[r2SCAN+rVV10] ZrSeTe (C2/m, #12), ε_[100] = +1.6%, uniaxial: mean atomic volume = 28.9 Å^3/atom